Simulation summary

Task: estimate the r2SCAN on r2SCAN+rVV10 geometries result for a Hf atom (in C9H24HfN3; bonded to 3 N, and to 3 O of the surface) of the adsorbed product of the step O-H* + Hf(NEtMe)4 → O-Hf(NEtMe)3* + HNEtMe on hydroxylated m-HfO2(001) at a bridging OH coverage of 7.6 nm⁻² (coverage 0.95 per nm²) (remark: the product may have lower forms).
Answer: Q_Bader of Hf (ground state) 2.51 e, Bader charge on core-ionised Hf, counting the hole's positive charge 2.55 e and Bader electron gain ΔN of the adsorbate in response to core ionization (overestimates the transferred charge) 0.30